Computed values

AlB₃N₂P₂ [Pmm2] by DFT-r2SCAN → formation energy from the elements -0.40 eV/atom
CrPt₅ [P4/mmm] by DFT-r2SCAN → formation energy from the elements -0.14 eV/atom